Computed values

Within ωB97M-V//ωB97X-D3(BJ), the gas-phase dissociative electron attachment e⁻ + Mg(NH2)(NEtMe) → Mg(NH2)⁻ + NEtMe (remark: not checked against measurements) is found to have a minimum energy thermochemically required for the reaction at 0 K of 1.94 eV.
Within B2GP-PLYP-D3(BJ)//ωB97X-D3(BJ), the gas-phase dissociative electron attachment e⁻ + Al(SiMe3)Cl → AlCl⁻ + SiMe3 (remark: not checked against measurements) is found to have a minimum energy thermochemically required for the reaction at 0 K of 1.01 eV.
Within PBE0-D3(BJ)//ωB97X-D3(BJ), the gas-phase ion-pair formation e⁻ + Ru(allyl)Br(CO)2 → Ru(allyl)(CO)2⁺ + Br⁻ + e⁻ (remark: not checked against measurements) is found to have a minimum energy thermochemically required for the reaction at 0 K of 6.65 eV.
the gas-phase dissociative electron attachment e⁻ + AlMe(NHMe) → AlMe + NHMe⁻ was studied in PBE0-D3(BJ)//ωB97X-D3(BJ) (remark: not checked against measurements), where its minimum energy thermochemically required for the reaction at 0 K equals 2.42 eV.
the gas-phase dissociative ionization e⁻ + BMe(OMe) → B(OMe) + CH3⁺ + 2 e⁻ was studied in r²SCAN-D4//ωB97X-D3(BJ) (remark: not checked against measurements), where its minimum energy thermochemically required for the reaction at 0 K equals 12.71 eV.
Within CCSD(T)//ωB97X-D3(BJ), the reaction B(SiH3)2(g) + e⁻ → B(SiH3)⁺(g) + SiH3(g) + 2e⁻ (remark: not checked against measurements) is found to have a minimum energy thermochemically required for the reaction at 0 K of 11.44 eV.
the gas-phase dissociative ionization e⁻ + SnMe2(CF3) → SnMe(CF3)⁺ + CH3 + 2 e⁻ was studied in PBE0-D3(BJ)//ωB97X-D3(BJ) (remark: not checked against measurements), where its minimum energy thermochemically required for the reaction at 0 K equals 10.02 eV.
Within B2GP-PLYP-D3(BJ)//ωB97X-D3(BJ), the gas-phase ion-pair formation e⁻ + GaMe2(NC4H8) → GaMe(NC4H8)⁺ + CH3⁻ + e⁻ (ligand: pyrrolidino) (remark: not checked against measurements) is found to have a minimum energy thermochemically required for the reaction at 0 K of 9.17 eV.
the gas-phase dissociative electron attachment e⁻ + SiMe3Br → SiMe3 + Br⁻ was studied in r²SCAN-D4//ωB97X-D3(BJ) (remark: not checked against measurements), where its minimum energy thermochemically required for the reaction at 0 K equals 0.92 eV.
the reaction HfCl4(py)(g) + e⁻ → HfCl3(py)(g) + Cl⁻(g) (py: pyridine) was studied in B2GP-PLYP-D3(BJ)//ωB97X-D3(BJ) (remark: not checked against measurements), where its minimum energy thermochemically required for the reaction at 0 K equals 1.36 eV.
Within r²SCAN-D4//ωB97X-D3(BJ), the gas-phase dissociative electron attachment e⁻ + SeMe(SH) → SeMe + SH⁻ (remark: not checked against measurements) is found to have a minimum energy thermochemically required for the reaction at 0 K of 0.17 eV.
the gas-phase ion-pair formation e⁻ + ReO2F → ReO2⁺ + F⁻ + e⁻ was studied in CCSD(T)//ωB97X-D3(BJ) (remark: not checked against measurements; some of this molecule's thresholds have a large triples correction; a ground state's spin is unsure), where its minimum energy thermochemically required for the reaction at 0 K equals 11.87 eV.
the gas-phase dissociative ionization e⁻ + 4-MeOC6H4NH2 → C6H6NO⁺ (SMILES Nc1ccc([O])cc1) + CH3 + 2 e⁻ (parent molecule: 4-methoxyaniline) was studied in r²SCAN-D4//ωB97X-D3(BJ), where its minimum energy thermochemically required for the reaction at 0 K equals 9.30 eV.
Within PBE0-D3(BJ)//ωB97X-D3(BJ), the gas-phase ion-pair formation e⁻ + IF5 → IF4⁺ + F⁻ + e⁻ (remark: not checked against measurements) is found to have a minimum energy thermochemically required for the reaction at 0 K of 10.17 eV.
the gas-phase ion-pair formation e⁻ + AlBr3(thf) → AlBr2(thf)⁺ + Br⁻ + e⁻ (thf: tetrahydrofuran) was studied in r²SCAN-D4//ωB97X-D3(BJ) (remark: not checked against measurements), where its minimum energy thermochemically required for the reaction at 0 K equals 6.89 eV.
Within B2GP-PLYP-D3(BJ)//ωB97X-D3(BJ), Ge(OH)⁺ formation from gas-phase GeH(OH) (e⁻ + GeH(OH) → Ge(OH)⁺ + H + 2e⁻) (remark: not checked against measurements) is found to have a minimum energy thermochemically required for the reaction at 0 K of 9.60 eV.
the gas-phase dissociative electron attachment e⁻ + SiMe3(SMe) → SiMe3⁻ + SMe was studied in PBE0-D3(BJ)//ωB97X-D3(BJ) (remark: not checked against measurements), where its minimum energy thermochemically required for the reaction at 0 K equals 3.02 eV.
Within ωB97M-V//ωB97X-D3(BJ), the gas-phase dissociative ionization e⁻ + AlH2(NEtMe2) → AlH(NEtMe2)⁺ + H + 2 e⁻ (remark: not checked against measurements) is found to have a minimum energy thermochemically required for the reaction at 0 K of 8.51 eV.
H⁺ fragment ion production via e⁻ + InHCl2 → InCl2 + H⁺ + 2e⁻ in the gas phase was studied in ωB97M-V//ωB97X-D3(BJ) (remark: not checked against measurements), where its minimum energy thermochemically required for the reaction at 0 K equals 16.34 eV.
Within r²SCAN-D4//ωB97X-D3(BJ), the gas-phase ion-pair formation e⁻ + MnI(CO)4 → Mn(CO)4⁺ + I⁻ + e⁻ (remark: not checked against measurements; a ground state's spin is unsure) is found to have a minimum energy thermochemically required for the reaction at 0 K of 7.69 eV.
Within ωB97M-V//ωB97X-D3(BJ), the gas-phase dissociative ionization e⁻ + SiMe2(NEtMe) → SiMe(NEtMe)⁺ + CH3 + 2 e⁻ (remark: not checked against measurements) is found to have a minimum energy thermochemically required for the reaction at 0 K of 9.44 eV.
GaHI⁺ formation from gas-phase GaHI2 (e⁻ + GaHI2 → GaHI⁺ + I + 2e⁻) was studied in ωB97M-V//ωB97X-D3(BJ) (remark: not checked against measurements), where its minimum energy thermochemically required for the reaction at 0 K equals 10.12 eV.
Within ωB97M-V//ωB97X-D3(BJ), H atom elimination from AsH2 upon gas-phase electron capture to leave the AsH⁻ anion (remark: not checked against measurements) is found to have a minimum energy thermochemically required for the reaction at 0 K of 1.89 eV.
Within B2GP-PLYP-D3(BJ)//ωB97X-D3(BJ), I⁺ fragment ion production via e⁻ + CFI3 → CFI2 + I⁺ + 2e⁻ in the gas phase (remark: this method's mean absolute error is over its lab check's limit) is found to have a minimum energy thermochemically required for the reaction at 0 K of 12.10 eV.